Computed values

TaO₂I (Cmcm, #63) | r2SCAN+rVV10 | Ta–O nearest-neighbor distance: 1.93 Å | Ta–I nearest-neighbor distance: 2.95 Å
V₂CSe₂ (P3̄m1, #164) | r2SCAN+rVV10 | V–C nearest-neighbor distance: 2.09 Å | V–Se nearest-neighbor distance: 2.49 Å
Bi₈Se₃ (R3̄m, #166) | r2SCAN+rVV10 | Bi–Se nearest-neighbor distance: 2.91 Å | nearest-neighbour spacing d(Bi–Bi): 3.03 Å
Ti₃P (P4₂/n, #86) | r²SCAN | Ti–P nearest-neighbor distance: 2.48 Å
Ag3FeF8 (P1) | r²SCAN | Fe–F nearest-neighbor distance: 1.88 Å | Ag–F nearest-neighbor distance: 2.11 Å
AgPdZr₂F₁₁ (C2/m, #12) | r²SCAN | Zr–F nearest-neighbor distance: 1.95 Å | Pd–F nearest-neighbor distance: 2.17 Å | Ag–F nearest-neighbor distance: 2.35 Å
HfTaMn₂ (P4/mmm, #123) | r²SCAN | Ta–Mn nearest-neighbor distance: 2.64 Å | Hf–Mn nearest-neighbor distance: 2.72 Å
Zr₂Ti (P6̄2m, #189) | r²SCAN | Zr–Ti nearest-neighbor distance: 3.07 Å | nearest-neighbour spacing d(Zr–Zr): 3.10 Å
Ba₂Sc₂P₂O (I4/mmm, #139) | r2SCAN+rVV10 | Sc–O nearest-neighbor distance: 2.11 Å | Sc–P nearest-neighbor distance: 2.77 Å | Ba–O nearest-neighbor distance: 3.20 Å
BaSr(O2)2 (C2/m) | r²SCAN | nearest-neighbour spacing d(O–O): 1.48 Å | Sr–O nearest-neighbor distance: 2.54 Å | Ba–O nearest-neighbor distance: 2.65 Å
AgAsS (Pnma, #62) | r²SCAN | As–S nearest-neighbor distance: 2.22 Å | Ag–S nearest-neighbor distance: 2.53 Å
Ba₃Si₆O₉N₄ (P3, #143) | r²SCAN | Si–O nearest-neighbor distance: 1.60 Å | Si–N nearest-neighbor distance: 1.73 Å | Ba–O nearest-neighbor distance: 2.70 Å